rVV10 predicts that a neutral C-on-N antisite in AgNCO (P21/m) (32-atom cell) (remark: doubtful: it relaxed to a cell whose proportions differ from the given one's by over 8%) has a computed widest gap in the density of states around E$_{F}$ of 1.653 eV and a computed occupied-unoccupied gap of 0.178 eV.